Computed values

film of Au(111) on HfS₂(0001)
functional: r²SCAN+rVV10
remark: this method failed a lab check: work of separation
work of separation: 0.508 J/m²

film of RuS₂(100) on t-ZrO₂(001)
functional: r²SCAN+rVV10
work of separation: 0.959 J/m²
shortest distance across: 2.13 Å
interface dipole: -0.386 eV